## MgCaBa in I4mm, tetragonal
PBEsol results
mean ρ_0 × λ over crystal directions: 20.49 10⁻¹⁶ Ω m²
ρλ figure of merit for basal-plane transport: 19.61 10⁻¹⁶ Ω m²
c-axis resistivity–mean free path product: 22.51 10⁻¹⁶ Ω m²
Poisson's ratio from the Hill-averaged bulk and shear moduli: 0.250
longitudinal acoustic velocity (polycrystalline average): 3.312 km/s
S-wave velocity of the polycrystalline material: 1.912 km/s

## Rh2ZnSi in P4/mmm
PBEsol results
mean ρ_0 × λ over crystal directions: 12.65 10⁻¹⁶ Ω m²
ρλ figure of merit for basal-plane transport: 16.11 10⁻¹⁶ Ω m²
c-axis resistivity–mean free path product: 8.855 10⁻¹⁶ Ω m²
Poisson's ratio from the Hill-averaged bulk and shear moduli: 0.339
longitudinal acoustic velocity (polycrystalline average): 5.683 km/s
S-wave velocity of the polycrystalline material: 2.805 km/s

## SnNiPd2 in P4/mmm, tetragonal
PBEsol results
mean ρ_0 × λ over crystal directions: 42.68 10⁻¹⁶ Ω m²
ρλ figure of merit for basal-plane transport: 51.32 10⁻¹⁶ Ω m²
c-axis resistivity–mean free path product: 31.94 10⁻¹⁶ Ω m²
Poisson's ratio from the Hill-averaged bulk and shear moduli: 0.322
longitudinal acoustic velocity (polycrystalline average): 5.021 km/s
S-wave velocity of the polycrystalline material: 2.572 km/s

## CuAgAu in I4mm, tetragonal
PBEsol results
mean ρ_0 × λ over crystal directions: 8.569 10⁻¹⁶ Ω m²
ρλ figure of merit for basal-plane transport: 8.235 10⁻¹⁶ Ω m²
c-axis resistivity–mean free path product: 9.326 10⁻¹⁶ Ω m²
Poisson's ratio from the Hill-averaged bulk and shear moduli: 0.394
longitudinal acoustic velocity (polycrystalline average): 3.795 km/s
S-wave velocity of the polycrystalline material: 1.587 km/s